Computed values

the lithium niobium sulfide Li<sub>3</sub>NbS<sub>4</sub> in I-42m was studied in r2SCAN, where its average volume per atom equals 21.8 Å³/atom.